rhombohedral WHfAg₂O₆ (space group R3̄) by HSE06 => bulk modulus 174 GPa
monoclinic ThSrBr₆ (space group C2/m) by PET-MAD-S 1.6+D3(BJ) (machine-learned potential) => bulk modulus 15 GPa
rhombohedral Ga₃Sr (space group R3̄m) by PET-OMat-S (machine-learned potential) => bulk modulus 31 GPa
tetragonal CuTiZr₂ (space group P4/mmm) by PBEsol => bulk modulus 117 GPa
tetragonal In₄AlPBi₄ (space group I4̄m2) by PET-OMAD-S (machine-learned potential) => bulk modulus 40 GPa
cubic MoWNb₂ (space group Fm3̄m) by HSE06 => bulk modulus 246 GPa
rhombohedral InBi₂ScO₆ (space group R3) by MACE-MPA-0 (machine-learned potential) => bulk modulus 84 GPa
tetragonal Mg₂Rb₂H₄ClF (space group I4/mmm) by PET-MAD-S 1.6 (machine-learned potential) => bulk modulus 39 GPa
orthorhombic LaSrSi₂ (space group Pmc2₁) by MACE-MPA-0 (machine-learned potential) => bulk modulus 53 GPa
rhombohedral NiFe₂Te₃ (space group R3̄c) by PBEsol => bulk modulus 135 GPa
rhombohedral MgSi₂ (space group R3̄m) by PBEsol => bulk modulus 67 GPa
tetragonal PtZrHf₂ (space group P4/mmm) by PBEsol => bulk modulus 138 GPa
GaAl6BN8 (space group P-4m2) by PBEsol => bulk modulus 213 GPa
cubic CuFeHf₂ (space group Fm3̄m) by HSE06 => bulk modulus 122 GPa
TiAuIn (space group F-43m) by PET-OMAD-S+D3(BJ) (machine-learned potential) => bulk modulus 127 GPa
K2SiH6 (space group P-3m1) by PBEsol => bulk modulus 21 GPa